First-principles data

Q: What does ωB97X-D3(BJ) give for the transition state of the gas-phase protolysis Rh(CH2CHCH2)3 + PH3 → Rh(CH2CHCH2)2(PH2) + CH3CHCH2 (singlet path)?
A: The distance between the Rh and C atoms of the bond being broken is 2.29 Å, the Mayer bond order of the scissile rhodium–carbon bond is 0.68, the distance between the H and P atoms of the bond being broken is 1.71 Å, the Mayer bond order of the scissile hydrogen–phosphorus bond is 0.48, the bond-forming Rh···P distance is 2.27 Å and the Rh–P Mayer bond order (forming bond) is 0.84.

Q: What does ωB97X-D3(BJ) give for the gas-phase protolysis Rh(EtCp)(chd) + HCl → Rh(chd)Cl + EtCpH (EtCpH: 1-ethylcyclopentadiene, chd: 1,3-cyclohexadiene)?
A: The R_Rh–C (reacting bond in reactant 1) is 2.21 Å, the Mayer bond order of the reacting Rh-C bond in the first reactant is 1.84, the Hirshfeld partial charge on the Rh atom of the first reactant is 0.33 e, the internuclear distance of the reacting H–Cl bond in the second reactant is 1.28 Å and the Mayer bond order (MBO) of the reactive H–Cl bond in the second reactant is 0.99.